DFT results

## Ga4Sb3As in Pmm2
revTPSS results
computed Eg: 0.19 eV
expt.: GaAs0.25Sb0.75 (alloy, F-43m): band gap 0.68 eV (polycrystal, 300 K, optical)